Simulation summary

r2SCAN+U run on Mo₂Rb₃Cl₉ (space group P3̄m1) finished: net magnetic moment μ = 0.00 Bohr magnetons per atom